At the r²SCAN with semicore states level, an O atom (bonded to 1 Ga and 2 Zn at 1.82 to 1.91 Å) (the higher in coupling of 2 such) in a-Ga-Zn-O (cation ratio Ga:Zn = 2:1) (non-defective cell, melt-quench realization 4) (remark: such values missed their lab check; a learned potential made the glass) shows a nuclear quadrupole coupling constant C_Q of ¹⁷O of 5.85 MHz.
At the DFT-r2SCAN level, an O atom (bonded to 4 Zn; 3.36 Å from the defect) at interstitial H (charge -1; as a hydroxyl; nearest metals Zn at 2.5 Å, In at 2.7 Å, Zn at 2.7 Å, Zn at 2.8 Å and In at 3.1 Å) in amorphous In-Ga-Zn oxide (In:Ga:Zn = 2:1:3) (remark: such values missed their lab check; a learned potential made the glass; metals trap two of the electrons, and in HSE06 such forms are almost never as stable as charge +1; includes a lasting rearrangement of the glass) shows a nuclear quadrupole coupling constant C_Q of ¹⁷O of 1.38 MHz and an EFG asymmetry parameter η of 0.72.
According to DFT-r2SCAN, an O atom (bonded to 3 Ga; 2.68 Å from the defect) at an O vacancy (charge +2; the missing O was bonded to 3 Ga; nearest metals Ga at 1.8 Å, Ga at 1.9 Å, Ga at 3.3 Å, Ga at 3.5 Å and Ga at 3.6 Å) in a-In-Ga-O (cation ratio In:Ga = 1:5) (remark: such values missed their lab check; a learned potential made the glass; includes a lasting rearrangement of the glass) has a nuclear quadrupole coupling constant C_Q of ¹⁷O of 6.15 MHz and an EFG asymmetry parameter η of 0.32.
At the HSE06 on r²SCAN geometries level, an O atom (bonded to 2 Ga and 2 Zn; 3.16 Å from the defect) at an O vacancy holding one H (charge +1; as H on metal; the missing O was bonded to 1 In, 1 Ga and 2 Zn; nearest metals Zn at 1.9 Å, Zn at 2.0 Å, Ga at 2.4 Å, In at 2.4 Å and Zn at 2.9 Å) in amorphous In-Ga-Zn oxide (In:Ga:Zn = 1:3:6) (remark: such values missed their lab check; a learned potential made the glass) shows a nuclear quadrupole coupling constant C_Q of ¹⁷O of 3.88 MHz.